Calculations on Y2Ru2Ga2C (No. 12) with r2SCAN yield a bulk elastic modulus of 113 GPa.
With r2SCAN, we obtain for CaAg2SiS4 (No. 23) a slope of Eg versus pressure of -36.8 meV/GPa, a computed change in band gap per unit volumetric strain of 1.66 eV, a computed aV (lowest direct gap) of 2.32 eV and a bulk modulus of 45.1 GPa.
With r2SCAN, we obtain for BaLaPt2As2 (No. 164) a density of states at the Fermi level of 0.22 per eV per atom.
Calculations on CaLa3Al8 (No. 160) with r2SCAN yield a CIELAB lightness L* of 83, a colour parameter a* of -1, a CIELAB b* of 2 and a metric chroma C*ab of 2.
Calculations on MnIn2TeO8 (No. 65) with r2SCAN+U yield a bulk elastic modulus of 178 GPa.
Calculations on Fe6ZnGe6 (No. 191) with r2SCAN yield an average imaginary part of the interband relative permittivity (800–2500 nm) of 46.
Calculations on Ni5HfO4(BO3)2 (No. 62) with r2SCAN+U shifted to the HSE06 gap yield a n∞ of 1.94, an ion-clamped dielectric constant of 3.78, a n(589 nm) of 1.98, a Δn (long-wavelength limit) of 0.045, a Δn at 589 nm of 0.050 and a V-number of 40.
With GW (G₀W₀@r2SCAN), we obtain for BaCa2Bi2 (No. 164) a computed VBM–CBM gap of 2.01 eV.
With r2SCAN shifted to the HSE06 gap + SOC, we obtain for SrBiBS4 (No. 12) a n∞ of 2.64, an ion-clamped dielectric constant of 6.98, a n(589 nm) of 2.98, a Δn (long-wavelength limit) of 0.457, a Δn at 589 nm of 0.777 and a lowest photon energy with direct absorption coefficient α_dir ≥ 1 μm⁻¹ of 2.39 eV.
With r2SCAN, we obtain for YbNiSn (Pnma) an absorption cross section per unit volume of a small sphere in water from 400 to 700 nm of 21 μm²/μm³ and an absorption cross section per unit volume of a small sphere in water from 700 to 1350 nm of 7.4 μm²/μm³.
With HSE06, we obtain for RbTlFe2Cl8 (No. 12) a computed minimum direct band gap of 3.39 eV and a computed fundamental gap including spin–orbit effects of 3.31 eV.
With r2SCAN+U, we obtain for ZnNiVO4 (No. 74) a hole effective mass along b of 1.7 mₑ and an effective mass of holes in the a direction of 2.1 mₑ.
Calculations on Tl2UTe3O12 (No. 166) with r2SCAN yield an O 2p electron count per atom (filled states) of 4.8 and an O 2p-band center vs. EF (occupied states) of -4.65 eV.
With r2SCAN, we obtain for AlB2-type DyGa2 an absorption cross section per unit volume of a small sphere in water from 400 to 700 nm of 13 μm²/μm³ and an absorption cross section per unit volume of a small sphere in water from 700 to 1350 nm of 7.3 μm²/μm³.
Calculations on langbeinite-type Cs2Ca2Be3F12 with r2SCAN yield a shear modulus of 19.0 GPa, a modulus of elasticity of 47.0 GPa, a negative ratio of transverse to axial strain of 0.23, a crystallographic density Dx of 3.31 g/cm3, a bulk modulus of 29.5 GPa and a universal anisotropy index A^U of 0.03.
With r2SCAN+U, we obtain for perovskite strontium plutonate a total magnetic moment per atom of 0.80 μB/atom.
Calculations on KNiIrF6 (No. 74) with r2SCAN+U yield a Néel point of 15 K, a molecular-field ordering temperature of 32 K, a TCW of -24 K, an energy span of the magnon dispersion of 9.4 meV, a maximum spin-wave velocity of 4.3 km/s and a lowest magnon propagation speed of 1.5 km/s.
With r2SCAN, we obtain for Sc4GeS3 (No. 139) an elastic constant C11 of 232 GPa, an elastic constant C12 of 32.8 GPa, an elastic constant C13 of 32.9 GPa, an elastic constant C33 of 218 GPa, an elastic constant C44 of 51.2 GPa and an elastic constant C66 of 51.3 GPa.
With r2SCAN+U shifted to the HSE06 gap, we obtain for CaCo2(PO4)2 (No. 15) a n∞ of 1.69, an ion-clamped dielectric constant of 2.86, a n(589 nm) of 1.71, a Δn (long-wavelength limit) of 0.017, a Δn at 589 nm of 0.019 and a V-number of 56.
Calculations on SrHgF5 (No. 15) with r2SCAN yield a valence-band separation Ev1 − Ev2 within the VBM spin channel of 0.18 eV.
With r2SCAN+rVV10 shifted to the HSE06 gap, we obtain for FrCeS2 (No. 194) a lowest photon energy with direct absorption coefficient α_dir ≥ 1 μm⁻¹ of 2.92 eV, a computed onset–gap separation (E_onset − E_gap) of 0.06 eV, a lowest photon energy with direct absorption coefficient α_dir ≥ 10 μm⁻¹ of 5.31 eV, an absorption coefficient at 589 nm from direct transitions of 0.00 per μm and an ideal solar conversion efficiency of a 0.5 micron thick PV cell without phonon-assisted absorption of 4.8 %.
With r2SCAN+rVV10, we obtain for gamma-cesium lead triiodide a Cs 5p electron count per atom (filled states) of 6.0, a Cs 5p-band center vs. VBM (occupied states) of -7.74 eV, a Pb 6s electron count per atom (filled states) of 2.0, a Pb 6s-band center vs. VBM (occupied states) of -7.25 eV, a Pb 6p electron count per atom (filled states) of 1.6 and an I 5p electron count per atom (filled states) of 5.4.
With r2SCAN, we obtain for SrCdTi2O6 (No. 15) a ⟨q_Bader⟩(Sr) of 1.66 e, a ⟨q_Bader⟩(Cd) of 1.31 e, a ⟨q_Bader⟩(Ti) of 2.27 e and a ⟨q_Bader⟩(O) of -1.25 e.
Calculations on BaTiNb2O8 (No. 12) with r2SCAN yield a Pugh's ductility index (B/G) of 1.63, a speed of sound (longitudinal) of 4.40 km/s, a transverse sound velocity of 2.56 km/s, a Debye-averaged speed of sound of 2.84 km/s, a Debye temperature θD of 331 K and a κ_min of 0.81 W/(m·K).